rev-vdW-DF2 gives AlF/Ni₂Al₃(101̄1) (Al-terminated) a shortest adsorbate-surface Al-Al bond length of 2.67 angstrom and an internal Al-F bond length of the adsorbate of 1.68 angstrom.